Calculated properties

harmonic transition-state theory on rev-vdW-DF2 run on surface decomposition of MoOBr2* to MoBr2* + O* on the Si termination of tetragonal-phase MoSi2(112) (remark: this method missed its lab check on barriers) finished: log10 of the forward rate constant in s⁻¹ (200 °C) = 9.8, log10 of the forward rate constant in s⁻¹ (300 °C) = 10.4, log10 of the forward rate constant in s⁻¹ (400 °C) = 10.7, log10 of the backward rate constant in s⁻¹ (300 °C, per site at unit coverages) = 5.0
PBEsol on rescaled r2SCAN geometries run on orthorhombic TiSi (Pnma), free-standing (001) slab, 0.75 nm thick,, 12 atomic planes, Si/Ti termination top and bottom, bulk-truncated distance to the next Si/Ti layer 1.13 Å, 300 K, I ∥ [100] (remark: not checked against measurements) finished: ballistic conductance per width (Fermi level shifted by -0.2 eV) = 2.85 G₀/nm, ballistic conductance per width (Fermi level shifted by -0.1 eV) = 3.76 G₀/nm, ballistic conductance per width (Fermi level shifted by +0.1 eV) = 2.09 G₀/nm, ballistic conductance per width (Fermi level shifted by +0.2 eV) = 2.47 G₀/nm
ωB97X-D3(BJ) run on gaseous CoCl(OH)⁺, quintet, cation of: chloro(hydroxo)cobalt finished: zero-point energy = 0.360 eV, lowest harmonic wavenumber = 55 cm-1, highest harmonic wavenumber = 3824 cm-1
scalar-relativistic Hartree-Fock run on pair of neutral V and Ag atoms in vacuum, energies in the center-of-mass system, collision at zero impact parameter, lowest state found (remark: not checked against measurements) finished: distance of closest approach (at 1000 eV) = 0.602 Å, distance of closest approach (at 3000 eV) = 0.4174 Å
DFT (r2SCAN) run on amorphous Ga-Zn oxide (Ga:Zn = 1:2), Ga atom (bonded to 4 O; 2.96 Å from the defect) at an O vacancy (charge +2; the missing O was bonded to 2 Ga and 2 Zn; nearest metals Ga at 2.1 Å, Zn at 2.4 Å, Zn at 2.8 Å, Ga at 3.0 Å and Zn at 3.4 Å) (remark: not checked against measurements; a learned potential made the glass; includes a lasting rearrangement of the glass; without the cell's charged background, about 0.2 eV higher per unit of positive charge; with the core hole its sign may differ) finished: initial-state Ga 1s binding-energy shift (relative to its element's mean in the defect-free film) = 0.66 eV, initial-state Ga 1s binding-energy shift (relative to the same atom without the defect) = 0.43 eV
r2SCAN+rVV10 run on unsupported (101) slab of rutile TiO2 (space group P42/mnm) containing 6 cation layers, 2×1 cell, with 1 × (O replaced by 2 F) on each face per 50 Å² cell (remark: not checked against measurements) finished: polar displacement of the cations relative to the anions in the film's middle (in-plane magnitude) = 0.022 Å, polar displacement of the cations relative to the anions in the film's middle (out-of-plane magnitude) = 0.000 Å
RPBE run on asymmetric (1 -2 0)/(-1 -4 2) GB with 67° misorientation in MnP-type RhSi (remark: not checked against measurements) finished: grain boundary energy = 0.88 J/m²
DFT-PBEsol run on polar orthorhombic (space group No. 29) Hf0.5Zr0.5O2 co-substituted with Al (6.25% of cation sites) and Ge (3.12% of cation sites) plus compensating O-site vacancies (1.56% of O sites), cell relaxed to zero stress, single Zr15Hf14Al2GeO63 SQS, lowest-energy polarization inversion path found with no imposed uniformity, 32 f.u. (remark: not checked against measurements) finished: switching barrier = 22.3 meV per formula unit
DFT (r2SCAN) run on polar orthorhombic (Pca21) HfO2 with Mg on 3.12% of the cation sites and compensating vacancies on 1.56% of the O sites, (111) film at +2% biaxial strain, one quasi-random Hf31MgO63 cell, uniform polarization reversal with the polar and spacer layers swapping roles (remark: not checked against measurements) finished: energy of the reversed state relative to the start, with the dopants left in place = 11.1 meV per formula unit, spontaneous polarization (half the charge switched along c) = 43.2 μC/cm²
r2SCAN-D4/SMD//B3LYP-D4 with no outer waters run on complex formation step VOF2(H2O)3 + F⁻ ⇄ VOF3(H2O)⁻ + 2 H2O in aqueous medium (remark: the same calculation in ωB97M-V/SMD missed its lab check; the method's mean absolute error on like measurements is 8.8 log units) finished: log10 of the binding constant at 25 °C = 18.7
transition-state theory on rev-vdW-DF2//r2SCAN+rVV10 (no better than guessing on published processes) run on bare Si(100), with buckled dimers (p(2×2)) versus amorphous Si3N4 with 4.3 NH2 and 4.3 NH per nm², initial uptake of SiH3Cl with no inhibitor, precursor at 10 Pa (remark: this method missed its lab check on sticking probabilities; first steps on ideal surfaces, not a film's selectivity; one patch of a glass that a learned potential made; the limits are for a further step that takes 1 s or no time; the slab has a lower form; this approach missed its lab check on selectivity) finished: lower limit of log10 of the uptake rate on bare Si over that on Si3N4 (600 °C) = 0.3, upper limit of log10 of the uptake rate on bare Si over that on Si3N4 (600 °C) = 1.4
CCSD(T)//ωB97X-D3(BJ) run on gas-phase dissociative electron attachment e⁻ + AlMe2F → AlMeF + CH3⁻ (remark: not checked against measurements) finished: thermochemical threshold energy at 0 K = 3.51 eV
rev-vdW-DF2 run on H-transfer step from adsorbed CH3CH2OH to the Ru(0001) surface, CH3CH2OH* → CH2CH2OH* + H* finished: C-H distance in the transition state (breaking bond) = 1.52 Å, magnitude of the transition state's imaginary frequency (rigid slab) = 966 cm-1, net Bader charge on the adsorbate in the transition state = -0.13 e, zero-point correction to the forward barrier = -0.15 eV
r2SCAN+rVV10//rev-vdW-DF2 run on the reaction CoF2* → CoF* + F* on Co/Si-terminated CoSi(100) (remark: this method puts whole depositions too far uphill; the energy of spin polarization is rev-vdW-DF2's; the slab's lower magnetic state isn't used) finished: reaction energy (each species adsorbed separately) = -0.44 eV
r2SCAN+rVV10 run on initially clean GaN(10-10) with 3.0 nm⁻² of N replaced, each by 3 Cl, cell area 0.99 nm² (remark: a rebuilt layer, which a real surface needn't reach) finished: mean Bader charge before the modification (surface Ga bonded to 1 Cl of the added atoms) = 1.62 e, mean Bader charge after the modification (surface Ga bonded to 1 Cl of the added atoms) = 1.66 e, mean length of the intact back bonds to N before the modification (surface Ga bonded to 1 Cl of the added atoms) = 1.909 Å, mean length of the intact back bonds to N after the modification (surface Ga bonded to 1 Cl of the added atoms) = 1.907 Å
ωB97M-V/SMD//B3LYP-D4 with no outer waters run on aqueous conversion of [Zr(CO3)(OH)2(H2O)3] (pentagonal bipyramidal, singlet, ligand bound by 2 O) to [Zr(CO3)(OH)2(H2O)2] (trigonal prismatic, singlet, ligand bound by 2 O), balanced by liquid water; ligand, in any protonation state: carbonate (remark: not checked against measurements) finished: standard Gibbs energy change at 25 °C = 20.0 kJ/mol
B2GP-PLYP-D3(BJ)//ωB97X-D3(BJ) run on gas-phase dissociative ionization e⁻ + AsH2(SMe) → AsH(SMe)⁺ + H + 2 e⁻ (remark: not checked against measurements) finished: thermochemical threshold energy at 0 K = 10.29 eV
RPBE on rescaled r2SCAN geometries run on cubic RuAl (Pm-3m), F interstitial, in equilibrium with F2 at 1 bar, compound phases excluded (remark: not checked against measurements) finished: log10 of the solubility in F atoms per host atom (100 °C) = -22.1, log10 of the solubility in F atoms per host atom (400 °C) = -13.8, log10 of the solubility in F atoms per host atom (800 °C) = -9.9
ωB97X-D3(BJ) run on gaseous Mo(CO)(PH3), name: carbonyl(phosphine)molybdenum (remark: a ground state's spin is unsure; the neutral has a lower form) finished: zero-point energy = 0.974 eV, lowest harmonic wavenumber = 66 cm-1, highest harmonic wavenumber = 2451 cm-1
scalar-relativistic MP2 run on an isolated pair of neutral V and Kr atoms, lowest electronic state found, relative to the separate atoms (remark: not checked against measurements) finished: interaction energy (0.4 Å apart) = 2727.5 eV, interaction energy (0.45 Å apart) = 1917.2 eV, interaction energy (0.5 Å apart) = 1394.1 eV, interaction energy (0.6 Å apart) = 802.5 eV, interaction energy (0.7 Å apart) = 492.0 eV, interaction energy (0.8 Å apart) = 308.3 eV
ωB97M-V//ωB97X-D3(BJ) run on gas-phase dissociation MoCl(OEt)⁻ → Mo(OEt) + Cl⁻ (remark: not checked against measurements) finished: dissociation energy at 0 K = 2.19 eV
DFT (r2SCAN) run on amorphous InGaZnO4 generated with a cooling rate of 270 K/ps, Ga atom (bonded to 4 O; 3.42 Å from the defect) at an O vacancy holding one H (charge +1; as H on metal; the missing O was bonded to 1 In and 3 Zn; nearest metals Zn at 1.9 Å, Zn at 1.9 Å, Zn at 2.3 Å, In at 2.4 Å and Ga at 3.6 Å) (remark: not checked against measurements; a learned potential made the glass; without the cell's charged background, about 0.2 eV higher per unit of positive charge; with the core hole its sign may differ) finished: initial-state Ga 1s binding-energy shift (relative to its element's mean in the defect-free film) = 0.18 eV, initial-state Ga 1s binding-energy shift (relative to the same atom without the defect) = 0.06 eV
HSE06 on r2SCAN geometries run on non-crystalline In-Zn oxide of metal composition In:Zn = 1:2, O atom (bonded to 4 Zn; 2.81 Å from the defect) at interstitial H (charge -1; as H on metal; nearest metals Zn at 1.6 Å, Zn at 1.8 Å, Zn at 2.3 Å, Zn at 3.1 Å and In at 3.3 Å) (remark: such values missed their lab check; a learned potential made the glass; usually not the lowest form at this charge; includes a lasting rearrangement of the glass) finished: quadrupole coupling C_Q of ¹⁷O = 1.90 MHz
r2SCAN with semicore states run on amorphous In-Ga-Zn oxide (In:Ga:Zn = 2:1:1), O atom (bonded to 1 In, 1 Ga and 2 Zn at 1.92 to 2.11 Å), defect-free, quenched sample 1 (remark: such values missed their lab check; a learned potential made the glass) finished: quadrupole coupling C_Q of ¹⁷O = 2.87 MHz